With r2SCAN, we obtain for Zn3InGaO6 (R3m) a shear modulus μ of 54 GPa and a Young's modulus of 147 GPa. With r2SCAN, we obtain for monoclinic SbSc5Se4 (No. 12) a shear modulus μ of 45 GPa and a Young's modulus of 114 GPa. With r2SCAN+rVV10, we obtain for orthorhombic CdHg2STe2 (No. 44) a shear modulus μ of 14 GPa and a Young's modulus of 38 GPa. With r2SCAN, we obtain for orthorhombic barium gallium germanide (Ba3Ga2Ge2) (No. 71) a shear modulus μ of 24 GPa and a Young's modulus of 59 GPa. With r2SCAN+U, we obtain for åkermanite-type CoO7Si2Sr2 a shear modulus μ of 43 GPa and a Young's modulus of 112 GPa. With r2SCAN+U, we obtain for tetragonal hafnium vanadium oxide (HfV2O6) (No. 136) a shear modulus μ of 116 GPa and a Young's modulus of 300 GPa. With r2SCAN, we obtain for orthorhombic cesium indium oxide (CsIn3O5) (No. 62) a shear modulus μ of 35 GPa and a Young's modulus of 92 GPa. With r2SCAN, we obtain for monoclinic erbium niobate (No. 15) a shear modulus μ of 66 GPa and a Young's modulus of 175 GPa. Calculations on KFeCr2O8 (C2/m) with r2SCAN+U yield a shear modulus μ of 20 GPa and a Young's modulus of 49 GPa. With r2SCAN, we obtain for AgCdGaTe3 (Cm) a shear modulus μ of 16 GPa and a Young's modulus of 42 GPa. With r2SCAN, we obtain for monoclinic cesium chromium telluride (Cs2Cr3Te6) (No. 12) a shear modulus μ of 13 GPa and a Young's modulus of 34 GPa. With r2SCAN, we obtain for orthorhombic As4SSc5 (No. 71) a shear modulus μ of 65 GPa and a Young's modulus of 159 GPa. With r2SCAN, we obtain for C14 WBe2 (P63/mmc) a shear modulus μ of 186 GPa and a Young's modulus of 439 GPa. With r2SCAN, we obtain for Ba3Pd4Tl4 (Immm) a shear modulus μ of 16 GPa and a Young's modulus of 43 GPa. Calculations on trigonal lithium calcium nickel phosphide (LiCaNi2P2) (No. 164) with r2SCAN+rVV10 yield a shear modulus μ of 62 GPa and a Young's modulus of 155 GPa. With r2SCAN, we obtain for hexagonal hafnium iron germanide (HfFe6Ge6) (No. 191) a shear modulus μ of 88 GPa and a Young's modulus of 220 GPa. With r2SCAN, we obtain for calcite-type gallium borate a shear modulus μ of 117 GPa and a Young's modulus of 297 GPa. Calculations on triclinic In5Sb3SnTe (No. 1) with r2SCAN+rVV10 yield a shear modulus μ of 20 GPa and a Young's modulus of 52 GPa. With r2SCAN+rVV10, we obtain for monoclinic AsPd2Se (No. 14) a shear modulus μ of 25 GPa and a Young's modulus of 71 GPa. Calculations on orthorhombic intermetallic K2Au3 (No. 71) with r2SCAN yield a shear modulus μ of 17 GPa and a Young's modulus of 44 GPa. Calculations on hexagonal zinc scandium nitride (ZnSc3N2) (No. 194) with r2SCAN yield a shear modulus μ of 63 GPa and a Young's modulus of 162 GPa. With r2SCAN+U+rVV10, we obtain for TlTiSbO6 (P312) a shear modulus μ of 60 GPa and a Young's modulus of 161 GPa. With r2SCAN+rVV10, we obtain for rhombohedral intermetallic CaNi3 (No. 166) a shear modulus μ of 56 GPa and a Young's modulus of 146 GPa. With r2SCAN, we obtain for Ba3Nb4O12 (Im-3m) a shear modulus μ of 115 GPa and a Young's modulus of 287 GPa. Calculations on tetragonal Li2SiTe4Zn (No. 121) with r2SCAN+rVV10 yield a shear modulus μ of 14 GPa and a Young's modulus of 36 GPa. Calculations on Ba3MoN3 (P63/m) with r2SCAN yield a shear modulus μ of 21 GPa and a Young's modulus of 54 GPa. With PBEsol, we obtain for hexagonal zirconium aluminum carbide (Zr3Al3C5) (No. 194) a shear modulus μ of 161 GPa and a Young's modulus of 382 GPa. Experimentally, it has a shear modulus of 157 GPa (ceramic) and a Young's modulus of 374 GPa (ceramic). Calculations on cubic ClCoCu6O8 (No. 225) with r2SCAN+U yield a shear modulus μ of 52 GPa and a Young's modulus of 142 GPa. With r2SCAN+U, we obtain for cubic ClCu6ErO8 (No. 225) a shear modulus μ of 55 GPa and a Young's modulus of 148 GPa. Calculations on PbLaO (P4/nmm) with r2SCAN yield a shear modulus μ of 26 GPa and a Young's modulus of 68 GPa. With r2SCAN+U+rVV10, we obtain for AlVTe2O8 (P21/c) a shear modulus μ of 40 GPa and a Young's modulus of 96 GPa. With r2SCAN, we obtain for cubic intermetallic UNi4Pt (No. 216) a shear modulus μ of 80 GPa and a Young's modulus of 212 GPa.